Calculated properties

According to r2SCAN+D4, C<sub>5</sub>H<sub>5</sub>FIN (P2<sub>1</sub>/m) has an electron effective mass m* of 2.36 m₀.

According to r2SCAN+D3(BJ), C<sub>6</sub>H<sub>12</sub>Se<sub>2</sub> (P-1) (pressurized to 1.5 GPa) has an atomic volume of 9 A^3/atom.

According to PBEsol+DMFT, Fe<sub>4</sub>IrRhSi<sub>2</sub> (P-4m2) has a max. long-lived d moment (PM state) of 2.559 μB and a max. instantaneous d moment of 2.761 μB.

At the B3LYP level, Sr<sub>2</sub>Mg<sub>2</sub>SiGe (Pmc2<sub>1</sub>) shows a calculated VBM–CBM gap of 0.9 eV.

At the r2SCAN+rVV10 level, Y<sub>4</sub>PtTe<sub>3</sub> (Cmmm) (remark: doubtful: it includes the strain energy of another functional's geometry) shows a heat of formation of -1.5 eV per atom.

According to DFT (PBEsol), B8 BaO (pressurized to 16 GPa) (remark: doubtful: two programs disagree under PBEsol) has a hole effective mass (harmonic mean over directions) of 0.998 m₀.

According to r2SCAN meta-GGA, NaK<sub>3</sub>ZrSe<sub>2</sub>S<sub>2</sub> (Cmm2) has an electron effective mass m* of 0.79 m₀.

At the SG4 level, BaSrRhGe (R3m) (biaxially strained by -2% in the (0001) plane) shows an atomic volume of 33 A^3/atom.

At the PBEsol+DMFT level, NdNiAl2 (Cmcm) shows a max. long-lived d moment (PM state) of 0.027 μB, a max. instantaneous d moment of 0.980 μB and a ratio of the quasiparticle effective mass to the band mass of 1.038.

According to TPSSh, Rb<sub>2</sub>Cd<sub>2</sub>AsBi (P4mm) has a calculated VBM–CBM gap of 0.4 eV.

According to PET-OMat-S (machine-learned potential), Mg2RuCu (P4/mmm) (+3% biaxial strain in the (110) plane) has a strain energy of 13.91 meV atom⁻¹ and a half-trace of the in-plane stress tensor (compression negative) of 4.786 GPa.

According to DFT-LDA, Ti<sub>4</sub>ZrTe<sub>10</sub> (P-3m1) (remark: doubtful: it includes the strain energy of another functional's geometry) has a heat of formation of -0.7 eV per atom.